Q: What does r2SCAN+rVV10 give for SiH2Cl2 adsorbed on bare Ta(110) (coverage 0.81 per nm², reacted: split into SiH (on Ta), H (on Ta) and 2 × Cl (on Ta), 1 Si-H and 2 Si-Cl bonds opened)?
A: The total Bader charge of the atoms originally in the adsorbate is -2.78 e and the adsorbate-induced work function change is -0.23 eV.

Task: estimate the r2SCAN+rVV10 result for AlMe3 adsorbed on bare β-Si3N4(10-10) (coverage 0.76 per nm², reacted: split into AlCH3 (on N) and 2 × CH3 (on Si), 2 Al-C bonds opened).
Answer: total Bader charge of the atoms originally in the adsorbate 0.27 e and VL shift upon adsorption -0.88 eV

Task: estimate the r2SCAN+rVV10 result for H2S adsorbed on bare AlN(10-10) (coverage 1.08 per nm², reacted: split into SH (on Al) and H (on N), 1 S-H bond opened).
Answer: total Bader charge of the atoms originally in the adsorbate -0.46 e and VL shift upon adsorption 0.42 eV

Task: estimate the r2SCAN+rVV10 result for adsorbed SiBr<sub>4</sub> on bare W(110) (coverage 0.88 per nm², reacted: split into SiBr (on W) and 3 × Br (on W), 3 Br-Si bonds opened).
Answer: total Bader charge of the atoms originally in the adsorbate -1.94 e and adsorbate-induced work function change -0.33 eV

Q: What does r2SCAN+rVV10 give for SbI3 adsorbed on bare Cu(111) (coverage 1.14 per nm², reacted: split into Sb (on Cu) and 3 × I (on Cu), 3 I-Sb bonds opened)?
A: The total Bader charge of the atoms originally in the adsorbate is -0.83 e and the adsorbate-induced work function change is -0.19 eV.

Task: estimate the r2SCAN+rVV10 result for adsorbed SiBr<sub>4</sub> on bare Mo(110) (coverage 0.89 per nm², reacted: split into SiBr (on Mo) and 3 × Br (on Mo), 3 Br-Si bonds opened).
Answer: total Bader charge of the atoms originally in the adsorbate -2.12 e and adsorbate-induced work function change 0.02 eV

Task: estimate the r2SCAN+rVV10 result for adsorbed SiH<sub>4</sub> on bare Co(0001) (coverage 1.19 per nm², reacted: split into SiH3 (on Co) and H (on Co), 1 Si-H bond opened).
Answer: total Bader charge of the atoms originally in the adsorbate -0.38 e, adsorbate-induced work function change -0.45 eV and absolute value of the Hirshfeld magnetic moment on the adsorbate 0.07 μ_B

Q: What does r2SCAN+rVV10 give for adsorbed SiH<sub>2</sub>I<sub>2</sub> on bare Rh(111) (coverage 1.01 per nm², reacted: split into SiH (on Rh), H (on Rh) and 2 × I (on Rh), 1 Si-H and 2 I-Si bonds opened)?
A: The total Bader charge of the atoms originally in the adsorbate is 0.73 e and the adsorbate-induced work function change is -0.63 eV.

Q: What does r2SCAN+rVV10 give for HCl adsorbed on fluorinated monoclinic ZrO2(001), with 7.5 bridging F per nm² (coverage 0.93 per nm², reacted: split into Cl (on Zr) and H (on O), 1 Cl-H bond opened)?
A: The total Bader charge of the atoms originally in the adsorbate is -0.03 e and the VL shift upon adsorption is 0.27 eV.

Task: estimate the r2SCAN+rVV10 result for HBr on a clean germanium (100) surface, p(2×2) reconstruction with asymmetric (buckled) dimers (coverage 0.78 per nm², reacted: split into Br (on Ge) and H (on Ge), 1 Br-H bond opened).
Answer: total Bader charge of the atoms originally in the adsorbate -0.78 e and VL shift upon adsorption 0.24 eV

Task: estimate the r2SCAN+rVV10 result for adsorbed InCl<sub>3</sub> on bare Ru(0001) (coverage 0.99 per nm², reacted: split into InCl (on Ru) and 2 × Cl (on Ru), 2 In-Cl bonds opened).
Answer: total Bader charge of the atoms originally in the adsorbate -0.71 e and adsorbate-induced work function change 0.37 eV

Task: estimate the r2SCAN+rVV10 result for InMe3 adsorbed on bare TiN(111), ending in Ti (coverage 1.08 per nm², reacted: split into InCH3 (on Ti) and 2 × CH3 (on Ti), 2 In-C bonds opened) (remark: may include a change of the slab's magnetic state; the slab's magnetism is unchecked; the slab's magnetism is probably much exaggerated).
Answer: total Bader charge of the atoms originally in the adsorbate -2.05 e, adsorbate-induced work function change -0.55 eV and absolute value of the Hirshfeld magnetic moment on the adsorbate 0.12 μ_B

Task: estimate the r2SCAN+rVV10 result for adsorbed SiH<sub>2</sub>Cl<sub>2</sub> on bare Pt(111) (coverage 0.94 per nm², reacted: split into SiCl2 (on Pt) and 2 × H (on Pt), 2 Si-H bonds opened).
Answer: total Bader charge of the atoms originally in the adsorbate 0.96 e and adsorbate-induced work function change -0.14 eV